Calculated properties

1T-TiTe2 (space group P-3m1), Sb substituting for Ti, 1 in 9 by r2SCAN+D3(BJ) → lattice constant a 3.858 Å, lattice constant c 6.491 Å, mean distance from the doped site to its 6 nearest neighbours 2.930 Å, change in volume per atom 3.268 %
Cs2WClBr5 (space group I4mm, tetragonal), potassium substituting for cesium, on 1 of 8 sublattice sites by SCAN+rVV10 → density of states within about 0.4 eV of the Fermi level 0.841 states/eV per atom